Calculated properties

Mn3Cr5Fe3Si5 (R3m) was studied in DFT (PBEsol) (remark: doubtful), where its E_form equals -0.3 eV per atom.

Pb6S2Se3Te (C2/m) was studied in DFT (r2SCAN), where its E_form equals -0.6 eV per atom.

Within hybrid DFT (HSE06), AgAlGa3 (P63mc) (remark: doubtful: it includes the strain energy of another functional's geometry) is found to have an E_form of 0.0 eV per atom.

Within hybrid DFT (HSE06), Bi2F8Fe (C2/m) is found to have an E_form of -2.5 eV per atom.

Within MACE-MPA-0 (machine-learned potential), S6Sn5 (C2/m) is found to have an E_form of -0.4 eV per atom.

Sc4HfN4 (R-3m) was studied in hybrid DFT (HSE06) (remark: doubtful: it includes the strain energy of another functional's geometry), where its E_form equals -1.8 eV per atom.

Within hybrid DFT (HSE06), Al6As6BiIn2Sb (Cm) is found to have an E_form of -0.4 eV per atom.

GaIn2N5Sc2 (C2/m) was studied in DFT (PBEsol), where its E_form equals -0.7 eV per atom.